Calculated properties

W₂MnB₂ (P4/mbm) was studied in r2SCAN, where its largest atomic moment equals 2.43 μB, its magnetisation equals 0.00 T, its size of the spin polarisation at Fermi level equals 0.00 % and its lead of parallel spins over the best other order equals -37 meV per magnetic atom. Within r²SCAN+rVV10, Mg3Rh2Cu (P-3m1) is found to have a theoretical band gap of 0.00 eV.